{"formula": "zinc-blende gallium monoarsenide", "case": "+6.75% shear strain between [001] and [110]", "xc": "DFT-HSE06", "softest optical mode frequency at q = 0 (negative if unstable) [cm^-1]": 256.6}